First-principles data

orthorhombic NiNb2O6 (Pbcn)
functional: r2SCAN+U
electron density of states mass: 2.3 m_e
effective density of conduction states at 300 K: 8.7e+19 per cm³
distance to the next conduction band of its spin: 0.00 eV
distance to the conduction bottom of the other spin: 0.37 eV
hole mass: 3.6 m_e
hole density of states mass: 6.4 m_e

orthorhombic Ni3GeAs (Pmmn)
functional: r²SCAN
electrons per atom (filled shells, As 4s): 1.7
band centre from the Fermi level (filled shells, As 4s): -12.14 eV
electrons per atom (filled shells, As 4p): 3.7
band centre from the Fermi level (filled shells, As 4p): -4.76 eV

RbNaIn2I6 (R3)
functional: r2SCAN+rVV10
electrons per atom (filled shells, Rb 4p): 6.0
band centre from the valence band top (filled shells, Rb 4p): -10.83 eV
electrons per atom (filled shells, In 5s): 1.5
band centre from the valence band top (filled shells, In 5s): -4.05 eV
electrons per atom (filled shells, In 5p): 1.4
electrons per atom (filled shells, I 5p): 5.4

triclinic C22H16N2O14 (P-1)
functional: r2SCAN+rVV10
mean Bader charge (C): 0.54 e
mean Bader charge (H): 0.34 e
mean Bader charge (O): -1.15 e
mean Bader charge (N): -0.69 e

tetragonal Ba2Pt3CuSi4 (P-4m2)
functional: r²SCAN
states at the Fermi level per eV per atom of its element (Ba 5d): 0.57
states at the Fermi level per eV per atom of its element (Pt 5d): 0.30
states at the Fermi level per eV per atom of its element (Cu 3d): 0.20
states at the Fermi level per eV per atom of its element (Si 3p): 0.62

MgAuGa (Pnma)
functional: r²SCAN
resistivity times mean free path along worst axis: 16.1 ×10⁻¹⁶ Ω m²

hexagonal CeNi2Al3 (P6/mmm)
functional: r²SCAN
magnetic moment: 0.00 μB/atom

monoclinic Na2ErYTe4 (P2/m)
functional: r2SCAN+rVV10
field gradient Vzz (Y): -0.24 ×10²¹ V/m²
field gradient's asymmetry (Y): 0.42